[SevenNet-l3i5 (machine-learned potential)] Ba3InO4F (I4/mcm): bulk modulus = 68 GPa